tetragonal Al$_4$Ag$_3$ [I4/mmm], Cu atom occupying an Ag lattice site (next to 12 Ag), 1/15 substitution / r²SCAN / substitution energy E$_{sub}$ 0.40 eV
LiMg2Ga [Fm-3m], Al substituting for Li, 1 in 8 / r2SCAN+rVV10 (remark: doubtful: it includes the strain energy of another functional's geometry) / substitution energy E$_{sub}$ 1.00 eV